Computed values

## Al3CoY10 (space group #194)
r2SCAN results
saturation magnetisation μ_0M_s: 0.046 T
Fermi-level spin polarization: 23 %

## MnTeF2 (space group #166)
r²SCAN+U+rVV10 results
saturation magnetisation μ_0M_s: 0.71 T
Fermi-level spin polarization: 2 %

## MnCrTa2 (space group #225)
r2SCAN results
saturation magnetisation μ_0M_s: 0.15 T
Fermi-level spin polarization: -60 %

## AgLa4C (space group #15)
r2SCAN results
saturation magnetisation μ_0M_s: 0.082 T
Fermi-level spin polarization: 9 %

## ZnNa2KF6 (space group #14)
r2SCAN results
saturation magnetisation μ_0M_s: 0.084 T
Fermi-level spin polarization: -100 %

## NpCuKCl6 (space group #163)
r²SCAN+U+rVV10 results
saturation magnetisation μ_0M_s: 0.14 T

## ScCo4Au (space group F-43m)
r2SCAN results
saturation magnetisation μ_0M_s: 0.93 T
Fermi-level spin polarization: -67 %

## PdLa3 (space group #63)
r2SCAN results
saturation magnetisation μ_0M_s: 0.009 T
Fermi-level spin polarization: 6 %